{"compound": "antifluorite Mg2Si", "method": "HISS", "computed band gap by HISS [eV]": 0.72, "computed excess of the least direct gap over the band gap by HISS [eV]": 2.19, "experimental value": "band gap = 0.78 eV (0 K)"}
{"compound": "tetragonal CuInSiTe4", "space_group": "I-4", "method": "HISS", "computed band gap by HISS [eV]": 1.98, "computed excess of the least direct gap over the band gap by HISS [eV]": 0.22}
{"compound": "zinc-blende ZnSe", "space_group": "F-43m", "method": "HISS", "computed band gap by HISS [eV]": 2.92, "computed excess of the least direct gap over the band gap by HISS [eV]": 0.00, "experimental value": "band gap = 2.67 eV (300 K, direct)"}
{"compound": "rhombohedral Nd2SnI2", "space_group": "R-3m", "method": "HISS", "remark": "4f levels left out", "computed band gap by HISS [eV]": 0.40, "computed excess of the least direct gap over the band gap by HISS [eV]": 0.42}